Ru5Ga3 [Cmmm]
functional: MACE-MPA-0 (machine-learned potential)
G_VRH: 77.45 GPa
E_VRH: 209.9 GPa
isotropic Poisson ratio (VRH): 0.355
aggregate compressional wave velocity VP: 5.725 km s⁻¹
transverse sound velocity vt of the polycrystalline aggregate: 2.714 km s⁻¹
Debye temperature from elastic wave velocities: 376.3 K